First-principles data

Task: estimate the HSE06-D3(BJ)//r2SCAN+rVV10 with a CCSD(T) cluster correction result for the reaction O-VCl3* + H2O → O-VCl2(OH)* + HCl (co-reactant's ligand exchange; following O-H* + VCl4 → O-VCl3* + HCl; the grafted V is bonded to one O and one OH of the surface) on α-cristobalite SiO2(101) with 4.9 single Si-OH groups per nm² (1.63 nm² cell) (remark: not checked against measurements).
Answer: adsorption energy before reaction (negative if bound) -1.01 eV, reaction energy (from the separated reactants to the separated products) 0.12 eV, reaction energy (from the separated reactants to the adsorbed products, before desorption) -0.31 eV and desorption energy of the gaseous product 0.43 eV

Task: estimate the RPBE//r2SCAN+rVV10 result for the etch step (*Ge)2(*GeCl)GeCl + HF(g) → (*Ge)2GeClF + *GeHCl (HF breaking the Ge-Ge dimer bond) on Ge(100)(2×1) with two Cl atoms per dimer (one on each Ge) (1.28 nm² cell) (remark: not checked against measurements).
Answer: adsorption energy before reaction (negative if bound) 0.23 eV

Q: What does HSE06-D3(BJ)//r2SCAN+rVV10 with a CCSD(T) cluster correction give for the etch step (*Si)3Si(OCH3) + H2O(g) → (*Si)2Si(OCH3)(OH) + *SiH (H2O breaking the Si-Si back bond) on Si(111) with a single hydrogen atom chemisorbed on each first-layer silicon atom (1.15 nm² cell) (remark: not checked against measurements)?
A: The adsorption energy before reaction (negative if bound) is -0.24 eV and the reaction energy (from the separated reactants to the product) is 0.00 eV.